Computed values

r2SCAN with HSE06 band edges gives zirconium-site scandium (ScZr) in m-zirconia (Δμ at the growth limit of lowest defect ΔH$_f$) a ΔH$_f$ (E$_F$ = E$_{VBM}$ + E$_g$/2) of -0.04 eV.